Task: estimate the r²SCAN+SOC result for a (100) slab of BaPd2Sb2 [P4/nmm] (7.1 Å thin film).
Answer: work function Φ 3.7 eV

Task: estimate the PBEsol result for Rh8Pt [I4/mmm].
Answer: cell volume per atom 14 A^3/atom

Q: What does r2SCAN give for a neutral zirconium monovacancy (V_Zr) in Zr3InB [Pm-3m] (35 atoms per supercell)?
A: The density of states N(E) averaged over approximately E_F ± 0.4 eV is 0.538 states/eV per atom.

Q: What does PBEsol give for N substituting for O (2-fold site) in NaInGe2O6 [C2/c] (1 in 24)?
A: The computed energy separation between the highest filled and lowest empty states is 1.030 eV.

Q: What does AM05 give for MnFe [P-6m2]?
A: The density of states N(E) averaged over approximately E_F ± 0.4 eV is 1.186 states/eV per atom.

Q: What does HLE17 give for a (001) slab of MoIr2 [I4_1/amd] (17.3 Å thin film)?
A: The density of states N(E) averaged over approximately E_F ± 0.2 eV is 0.858 states/eV per atom.

Task: estimate the PET-OMat-S (machine-learned potential) result for ScMnGe [P4/nmm].
Answer: VRH shear modulus G 55.06 GPa, VRH Young's modulus 140.0 GPa, second-order elastic constant C11 147.5 GPa, second-order elastic constant C12 97.64 GPa, second-order elastic constant C13 62.64 GPa and second-order elastic constant C33 179.3 GPa

Q: What does MS-PBEl give for Pd4Cd3Ag2 [Immm] (remark: doubtful: it includes the strain energy of another functional's geometry)?
A: The heat of formation is -0.2 eV per atom.

Q: What does PBEsol give for the (100) surface of TiNbSb [P4/nmm] (8.8 Å film)?
A: The density of states N(E) averaged over approximately E_F ± 0.2 eV is 0.958 states/eV per atom.

Q: What does HSE06 give for Cu2O [P43212]?
A: The computed band gap E_g is 1.2 eV.
Measurements on Cu2O (cuprite, Pn-3m) find a band gap of 2.1 eV.

Q: What does HSE06 give for the (010) surface of TaRhP [Pnma] (7.5 Å film)?
A: The density of states N(E) averaged over approximately E_F ± 0.2 eV is 0.427 states/eV per atom.

Task: estimate the HSE06 result for a (100) slab of Ag4Cu [P4/nmm] (8.6 Å thin film).
Answer: density of states N(E) averaged over approximately E_F ± 0.2 eV 0.257 states/eV per atom

Q: What does r²SCAN+rVV10 give for a (110) slab of Fe2PtPdNi2 [P4/mmm] (3.7 Å thin film)?
A: The work function Φ is 4.9 eV.

Q: What does MACE-MPA-0 (machine-learned potential) give for indium substituting for tin (In_Sn) in TiSnTe4 [I-4] (sublattice concentration 1/5)?
A: The energy of substitution is -0.1 eV.

Task: estimate the r2SCAN result for CdSbO2Cl [P2_1/m].
Answer: unit-cell parameter a 6.164 Å, lattice parameter b 3.975 Å, c-axis lattice parameter 7.629 Å, ρ 5.519 g/cm3, mean distance to the closest neighbouring atom 2.184 Å and conventional unit cell angle β 103.8 °

Task: estimate the LDA result for a sheet of YI3 [R-3] (1 layer).
Answer: ionization energy 6.8 eV